Calculated properties

compound	space group	case	theory	total spin magnetic moment of the cell [Bohr magnetons]	maximum atom-resolved spin moment [Bohr magnetons]
HfTi2VO8	No. 10	neutral O_i defect, 24-atom supercell	WC	2	0.932